DFT results

With PBEsol+U+V (U and V by linear response), we obtain for Mo2O3 [R-3c, no. 167] (element: Mo) a highest PBEsol+U+V on-site magnetic moment of 1.69 μ_B.

With PBEsol+U+V (U and V by linear response), we obtain for Na4Mg2CrSiO8 [P1, no. 1] (element: Cr) a highest PBEsol+U+V on-site magnetic moment of 1.54 μ_B.